Computed values

compound	method	remark	SD over sites of the energy of incorporation from ½Cl₂ into an existing oxygen vacancy (charge 0 before, +1 after, Fermi level at the conduction band edge) [eV]	SD over sites of the energy of incorporation from ½Cl₂ into an existing oxygen vacancy (charge +2 before, +1 after, Fermi level at the conduction band edge) [eV]
single Cl-for-O substitution in amorphous-phase InGaZnO₄	DD-PBE0	a learned potential made the glass; not checked against measurements	0.57	0.56